{"compound": "PtAlO4", "space_group": "Cmmm", "method": "OFR2", "average DOS within approximately ±0.4 eV of the Fermi level [states/eV per atom]": 0.399}
{"compound": "ZrNb3Se8", "space_group": "R-3m", "system": "in the ZrTi3Se8 lattice", "method": "HSE06", "average DOS within approximately ±0.4 eV of the Fermi level [states/eV per atom]": 0.386}